Computed values

ScCuSe2 in C2/m, (100) surface, 12.5 Å film by BEEF-vdW (remark: doubtful: it includes the strain energy of another functional's geometry) -> specific surface energy 0.3 J/m²
PtAg₅, thin (101̄0)-oriented layer, ~13 Å slab cut parallel to the {11-20} planes of the hexagonal parent structure by HISS -> density of states N(E) averaged over approximately EF ± 0.2 eV 0.216 states/eV per atom